Computed values

compound & symmetry & system & theory & remark & E(q = +1, R$_{eq}$ of q = 0) − E(q = +1, R$_{eq}$ of q = +1) [eV] & Huang–Rhys factor S for relaxation in charge state +1 from the geometry of charge state 0 & effective phonon energy ħΩ in charge state +1, along the +1/0 configuration coordinate [meV] & E(q = 0, R$_{eq}$ of q = +1) − E(q = 0, R$_{eq}$ of q = 0) [eV] & Huang–Rhys factor S for relaxation in charge state 0 from the geometry of charge state +1 & effective phonon energy ħΩ in charge state 0, along the +1/0 configuration coordinate [meV] \\
\hline
beta-Si3N4 & P63/m & interstitial Ag, net spin 0 μB at charge +1 and 1 μB at charge 0 & HSE06 hybrid DFT & such values missed their lab check & 0.87 & 12 & 63 & 0.82 & 12 & 60 \\